Q: What does DFT-r2SCAN give for ScPt2Al (Pnma)?
A: The density is 12.07 g/cm^3, the decomposition energy (negative if stable) is 66 meV/atom, the atomisation energy per atom is 5.94 eV atom⁻¹ and the DOS at the Fermi level is 0.38 per eV per atom.

Task: estimate the DFT-PBE result for LiSiBO4 (I-4).
Answer: density 2.68 g/cm^3, decomposition energy (negative if stable) 2 meV/atom and atomisation energy per atom 6.12 eV atom⁻¹

Q: What does r²SCAN+rVV10 give for PbZn(OH)4 (No. 5)?
A: The density is 5.57 g/cm^3, the decomposition energy (negative if stable) is 23 meV/atom and the atomisation energy per atom is 3.76 eV atom⁻¹.

Q: What does DFT-PBE give for LaTeBr (No. 14)?
A: The density is 5.11 g/cm^3, the decomposition energy (negative if stable) is 31 meV/atom and the atomisation energy per atom is 4.44 eV atom⁻¹.

Task: estimate the r²SCAN+rVV10 result for AgPb2AuI6 (No. 6).
Answer: density 6.53 g/cm^3, decomposition energy (negative if stable) 39 meV/atom and atomisation energy per atom 2.65 eV atom⁻¹

Q: What does DFT-PBE give for Tm3NiGe4 (No. 9)?
A: The density is 8.66 g/cm^3, the decomposition energy (negative if stable) is 90 meV/atom and the DOS at the Fermi level is 0.62 per eV per atom.

Task: estimate the DFT-r2SCAN result for BaFe4Sb12 (Im-3).
Answer: density 7.63 g/cm^3, decomposition energy (negative if stable) 49 meV/atom, atomisation energy per atom 3.13 eV atom⁻¹ and DOS at the Fermi level 0.33 per eV per atom

Q: What does DFT-PBE give for YZnTl (P63mc)?
A: The density is 8.47 g/cm^3, the decomposition energy (negative if stable) is -10 meV/atom, the atomisation energy per atom is 2.80 eV atom⁻¹ and the DOS at the Fermi level is 0.17 per eV per atom.

Task: estimate the DFT-r2SCAN result for VNiAs (P-62m).
Answer: density 7.71 g/cm^3, atomisation energy per atom 4.56 eV atom⁻¹ and DOS at the Fermi level 0.807 per eV per atom

Q: What does DFT-r2SCAN give for Pd2PbSn3 (Fmm2)?
A: The density is 9.87 g/cm^3, the decomposition energy (negative if stable) is 92 meV/atom, the atomisation energy per atom is 3.71 eV atom⁻¹ and the DOS at the Fermi level is 0.43 per eV per atom.

Q: What does r²SCAN+U give for Li3CoMn2O6 (C2)?
A: The density is 4.44 g/cm^3 and the decomposition energy (negative if stable) is 26 meV/atom.

Task: estimate the DFT-r2SCAN result for L12 CoNi3.
Answer: density 9.20 g/cm^3, decomposition energy (negative if stable) 23 meV/atom, atomisation energy per atom 4.66 eV atom⁻¹ and DOS at the Fermi level 1.11 per eV per atom

Task: estimate the r²SCAN+D4 result for NbI3Br (No. 12).
Answer: density 5.12 g/cm^3 and decomposition energy (negative if stable) 4 meV/atom

Q: What does DFT-r2SCAN give for PbTeO3 (No. 76)?
A: The density is 7.37 g/cm^3, the decomposition energy (negative if stable) is -10 meV/atom and the atomisation energy per atom is 3.94 eV atom⁻¹.
As measured, PbTeO3 (tetragonal) has a density of 7.54 g/cm³ (calculated from X-ray cell).

Task: estimate the DFT-r2SCAN result for Nb6PdSb (No. 200).
Answer: density 9.12 g/cm^3, decomposition energy (negative if stable) 90 meV/atom, atomisation energy per atom 5.84 eV atom⁻¹ and DOS at the Fermi level 1.68 per eV per atom

Task: estimate the r²SCAN+rVV10 result for CaP4O11 (No. 14).
Answer: density 2.38 g/cm^3, decomposition energy (negative if stable) -6 meV/atom and atomisation energy per atom 5.49 eV atom⁻¹

Q: What does r²SCAN+rVV10 give for Mg3SbAs (No. 12)?
A: The density is 3.44 g/cm^3, the decomposition energy (negative if stable) is 10 meV/atom and the atomisation energy per atom is 2.89 eV atom⁻¹.

Task: estimate the DFT-r2SCAN result for Sc5Ru3 (No. 193).
Answer: density 5.82 g/cm^3, atomisation energy per atom 5.33 eV atom⁻¹ and DOS at the Fermi level 0.67 per eV per atom

Q: What does DFT-r2SCAN give for AuPO4 (No. 15)?
A: The density is 5.70 g/cm^3, the decomposition energy (negative if stable) is -123 meV/atom and the atomisation energy per atom is 4.46 eV atom⁻¹.

Task: estimate the DFT-r2SCAN result for CaMnGe (No. 189).
Answer: density 4.42 g/cm^3, decomposition energy (negative if stable) 100 meV/atom, atomisation energy per atom 3.58 eV atom⁻¹ and DOS at the Fermi level 0.05 per eV per atom

Q: What does r²SCAN+U give for Sr4NiO5 (R-3m)?
A: The density is 5.34 g/cm^3 and the decomposition energy (negative if stable) is 109 meV/atom.

Q: What does DFT-PBE give for Co2Pd5Sn (No. 123)?
A: The density is 10.66 g/cm^3, the decomposition energy (negative if stable) is 68 meV/atom, the atomisation energy per atom is 4.16 eV atom⁻¹ and the DOS at the Fermi level is 0.73 per eV per atom.

Q: What does DFT-r2SCAN give for Mg3CrN4 (No. 62)?
A: The density is 3.10 g/cm^3, the decomposition energy (negative if stable) is 30 meV/atom and the atomisation energy per atom is 4.32 eV atom⁻¹.

Task: estimate the r²SCAN+rVV10 result for RePN4 (No. 82).
Answer: density 4.19 g/cm^3 and atomisation energy per atom 5.17 eV atom⁻¹

Q: What does DFT-r2SCAN give for K4Na2Al2H11 (No. 99)?
A: The density is 1.68 g/cm^3 and the atomisation energy per atom is 2.33 eV atom⁻¹.

Task: estimate the DFT-r2SCAN result for Ca2PtH5 (No. 65).
Answer: density 5.11 g/cm^3 and atomisation energy per atom 3.33 eV atom⁻¹

Task: estimate the DFT-r2SCAN result for ThU2Sb2N3 (No. 129).
Answer: density 9.95 g/cm^3, decomposition energy (negative if stable) 63 meV/atom, atomisation energy per atom 5.96 eV atom⁻¹ and DOS at the Fermi level 0.57 per eV per atom

Q: What does DFT-r2SCAN give for SrCuSb (No. 194)?
A: The density is 5.79 g/cm^3, the decomposition energy (negative if stable) is -55 meV/atom and the atomisation energy per atom is 3.58 eV atom⁻¹.

Task: estimate the DFT-PBE result for NaBa2ReO6 (No. 225).
Answer: density 6.55 g/cm^3, decomposition energy (negative if stable) -74 meV/atom and atomisation energy per atom 5.46 eV atom⁻¹

Q: What does DFT-r2SCAN give for Zn2GaPN4 (No. 121)?
A: The density is 5.65 g/cm^3 and the atomisation energy per atom is 4.09 eV atom⁻¹.

Task: estimate the DFT-r2SCAN result for TlTaO3 (I41md).
Answer: density 9.52 g/cm^3 and atomisation energy per atom 6.19 eV atom⁻¹

Q: What does DFT-r2SCAN give for SrBCBr (No. 64)?
A: The density is 4.22 g/cm^3, the decomposition energy (negative if stable) is 9 meV/atom and the atomisation energy per atom is 5.37 eV atom⁻¹.